DFT results

With HSE06, we obtain for Sr2Ge3Se8 (C2/m) (at 1 GPa) a calculated band gap of 0.52 eV. Calculations on monoclinic Al2GaTe3 (C2/m, no. 12) with LDA yield a calculated band gap of 1.29 eV.